Calculated properties

DFT (LDA) run on PtTe2 (space group P-3m1) finished: wavenumber of the lowest-lying optical phonon at the Brillouin zone centre (negative if imaginary) = 104.2 cm⁻¹
DFT-PBEsol run on BiScO3 (space group P3m1) finished: a-axis lattice constant = 3.565 angstrom, unit-cell edge length c = 5.967 angstrom, mass density = 7.636 g/cm3, average nearest-neighbour interatomic distance = 2.212 angstrom, shortest interatomic distance involving Bi = 2.270 angstrom
PET-MAD-S 1.6 (machine-learned potential) run on In3Ga3N4As2 (space group P3m1) finished: bulk elastic modulus = 104 GPa
PET-OMat-S (machine-learned potential) run on Mn3CuZn4 (space group Im-3m) finished: volume = 13.5 Å³ per atom
SevenNet-l3i5 (machine-learned potential) run on Re2AlB2 (space group Cmmm) finished: volume = 11.1 Å³ per atom
DFT-PBEsol run on CaMg2Sb2 (space group P-3m1), -1.5% biaxial strain in the (0001) plane finished: static k value = 16.4
DFT-PBE run on magnesium metasilicate (space group R32), +2.4% uniaxial strain along [1-100], other dimensions held finished: average nearest-neighbour interatomic distance = 1.860 angstrom, shortest bond length from Si to its first coordination sphere = 1.816 angstrom, maximum distance from Si to its first-shell neighbors = 1.855 angstrom
HSEsol run on monoclinic silver carbonate finished: calculated bandgap energy = 1.82 eV; vs measured: band gap 2.5 eV (monoclinic)
PET-OMAD-S (machine-learned potential) run on LiCuIn2Se4 (space group I-4), -1.2% biaxial strain in the (001) plane finished: volume = 24.6 Å³ per atom
DFT (LDA) run on SrFePbBi (space group I4/mmm) (remark: not the ground state) finished: net spin moment = 0.59 Bohr magnetons per atom
DFT-PBEsol run on Zn4CuGaO6 (space group P2/m) finished: formation energy = -1.26 eV atom⁻¹
PBE0@PBE run on YAgTe2 (space group P-421m), +2% uniaxial strain along [110], other dimensions held finished: calculated direct band gap = 2.362 eV
DFT (LDA) run on ordered InP0.5Sb0.5 (space group Cm), -1% biaxial strain in the (001) plane finished: a-axis lattice constant = 6.132 angstrom, lattice parameter b = 5.472 angstrom, unit-cell edge length c = 6.230 angstrom, mass density = 6.943 g/cm3, average nearest-neighbour interatomic distance = 2.663 angstrom, shortest bond length from P to its first coordination sphere = 2.642 angstrom
DFT-PBEsol run on Li2Pt5Zn5 (space group Cmm2), -1% biaxial strain in the (001) plane finished: calculated bandgap energy = 0.00 eV
DFT-HSE06 run on PbWO5 (space group Amm2) finished: calculated direct band gap = 2.517 eV
GW (G0W0@LDA) run on 2H-tin disulfide finished: calculated bandgap energy = 2.04 eV; vs measured: band gap 2.3 eV (hexagonal)
MACE-MPA-0 (machine-learned potential) run on Cd2SeTe (space group P3m1) finished: wavenumber of the lowest-lying optical phonon at the Brillouin zone centre (negative if imaginary) = 31.21 cm⁻¹
rev-vdW-DF2 run on ordered W0.5Mo0.5O3 (space group P21/m) finished: conduction-band effective mass = 0.51 m_e
DFT-PBE run on ordered Ga0.5Al0.5N (space group P4/mmm), -1% uniaxial strain along [001] finished: average transverse strain = 0.324 %
PET-OMAD-S (machine-learned potential) run on CoPdPt2Ge2Si2 (space group I4mm), +1.5% biaxial strain in the (001) plane finished: volume = 14.4 Å³ per atom
DFT-PBEsol run on PtCu3 (space group P-6m2) finished: DOS near E_F (about ±0.2 eV) = 0.348 states/eV per atom, average Fermi velocity = 8.350 10⁵ m/s
DFT (LDA) run on HfGeSi4N8 (space group R3m), -1% biaxial strain in the (10-10) plane finished: conduction-band effective mass = 0.38 m_e
DFT-PBEsol run on Pt3NiGe2Si2 (space group Pm), +1.5% biaxial strain in the (001) plane finished: a-axis lattice constant = 5.661 angstrom, lattice parameter b = 3.617 angstrom, unit-cell edge length c = 5.858 angstrom, mass density = 11.70 g/cm3, average nearest-neighbour interatomic distance = 2.413 angstrom, shortest bond length from Pt to its first coordination sphere = 2.432 angstrom
rev-vdW-DF2 run on Bi2FeAlO6 (space group Pmm2), -1% biaxial strain in the (001) plane (remark: not the ground state; doubtful) finished: conduction-band effective mass = 2.21 m_e